[r2SCAN, for the best-conducting or the mean polarisation] B2 GaRu: lowest plasmon energy for the most conductive or the average polarisation = 1.95 eV
[r2SCAN+rVV10] WO2Cl2 (space group Pmc21, orthorhombic): highest zone-centre vibrational wavenumber excluding the longitudinal-optical (LO) shift = 1002 cm^-1, dominant Raman peak position (120–400 cm⁻¹ window) = 146 cm^-1, Raman scattering efficiency of the strongest peak in the 120–400 cm⁻¹ range = 691.4 10⁻⁹ per cm and steradian, total Raman efficiency S_tot in the 120–400 cm⁻¹ window without LO lines = 2679.7 10⁻⁹ per cm and steradian, area of the most intense Raman band in the 120–400 cm⁻¹ range as a percentage of the full-spectrum area = 12 %
[r2SCAN] SnCuHoCl6 (space group R3, rhombohedral): cell volume per atom = 28 Å^3/atom
[r2SCAN+D4] Bi3Pt2Rh (space group P3m1, trigonal): cell volume per atom = 23 Å^3/atom
[r2SCAN, for the best-conducting or the mean polarisation] CdIn2 (space group I4/mmm), wavelength: 4000, thickness: 10: lowest plasmon energy for the most conductive or the average polarisation = 10.27 eV
[r2SCAN] CrLiCsO4 (space group F-43m, cubic): formation enthalpy = -2.2 eV per atom
[r2SCAN+rVV10] MoWO6 (space group P21, monoclinic): cell volume per atom = 13 Å^3/atom
[HSE06] CdCu2SiO4 (space group C222, orthorhombic): theoretical minimum direct band gap = 2.38 eV, density = 4.57 g/cm³, ΔE vs. competing phases = 53 meV atom⁻¹